Calculated properties

formula  space group  case  method  remark  result
TaCo₃  I4/mmm, No. 139  -  r2SCAN meta-GGA  without LO-TO splitting  highest phonon wavenumber at q = 0 (without LO–TO splitting) 260 1/cm
Nb₂Zr₂C₃  R3m, No. 160  -  DFT (PBEsol)  without LO-TO splitting  highest phonon wavenumber at q = 0 (without LO–TO splitting) 658 1/cm
InAl₂P₂Sb  I4̄m2, No. 119  -  HSE06 hybrid DFT  -  calculated electronic band gap 1.64 eV
W₄Se₃S₃Te₂  P1, No. 1  -  DFT-LDA  -  hole effective mass (harmonic mean over directions) 0.921 m_e
TiMnIrSn  F-43m  -  HSE12  -  effective mass of electrons 3.84 m_e
K₂Na₂PbO₄  C2/m, No. 12  -  MACE-MPA-0 (machine-learned potential)  -  lowest optical phonon frequency at Γ (imaginary shown as negative) 91.33 1/cm
CrTiSi₃C₅  P3m1, No. 156  +1% isotropic strain within the (0001) plane  r²SCANh  -  mean atomic volume 11.2 A^3/atom
Ga₂Al₃As₅  Cm, No. 8  -2.4% axial strain in the [100] direction  DFT (PBEsol)  -  energy difference ΔE with respect to the unstrained lattice 5.096 meV per atom; axial stress under uniaxial loading (tensile positive) -2.979 GPa
Ba4Ge3O10  I4/mmm  -1.5% uniaxial strain along [110]  HSE06 hybrid DFT  -  lowest optical phonon frequency at Γ (imaginary shown as negative) 65.84 1/cm
Be₂Cd₂HgTe₅  R3m, No. 160  -  DFT (PBEsol)  -  c13 31.92 GPa; c33 96.34 GPa; c44 15.92 GPa; Poisson's ratio νH in the Hill approximation 0.325; polycrystalline longitudinal elastic wave velocity vl 3.383 km/s; S-wave velocity of the polycrystalline material 1.722 km/s
Sc2PdCu2  I4/mmm  -  PBEsol+DMFT  -  calculated electronic band gap 0.00 eV
pseudocubic Si₃P₄  P4̄3m, No. 215  +0.75% isotropic strain within the (110) plane  DFT (PBEsol)  -  energy difference ΔE with respect to the unstrained lattice 1.109 meV per atom; mean in-plane stress (negative in compression) 1.315 GPa
BaMnWO₆  P312, No. 149  +2% axial strain in the [112̄0] direction  HSE06 hybrid DFT  -  mean atomic volume 14.4 A^3/atom
HfAu₂Cu  P4/mmm, No. 123  -  mBEEF  -  mean atomic volume 16.3 A^3/atom
SrScPO  Pmc21  -  HSE06 hybrid DFT  -  ΔHf -2.24 eV per atom
HfZr₃Ta₄N₄  I4mm, No. 107  -  DFT (PBEsol)  -  bulk modulus B 233 GPa
In2Al  P4/mmm  -  SOGGA  doubtful  mean carrier speed at the Fermi energy 10.11 10⁵ m/s
KCuCl₂  R3̄m, No. 166  +1% isotropic strain within the (0001) plane  B1WC  -  calculated minimum direct band gap 4.964 eV
Ba₃SrCaO₅  Cm, No. 8  -  vdW-DF3-opt2  doubtful: the cell and its end members may not have kept one structure  ΔH_mix relative to Sr₄CaO₅ (I4/m) and Ba₄CaO₅ (I4/m) 16.57 meV per atom
GaPOS3  P1  -  DD-r²SCANH  -  calculated electronic band gap 4.95 eV
W5MoAl2  P-4m2  -  PET-OMAD-S (machine-learned potential)  -  lowest optical phonon frequency at Γ (imaginary shown as negative) 116.4 1/cm
K4HCl2Br  P2/m  -  r2SCAN meta-GGA  -  mean atomic volume 31.1 A^3/atom
Cu₄SnBi  F4̄3m, No. 216  -  r²SCAN-L  -  mean atomic volume 16.6 A^3/atom
PdSe₆Br₂  P1̄, No. 2  -  HSE06 hybrid DFT  -  calculated minimum direct band gap 1.619 eV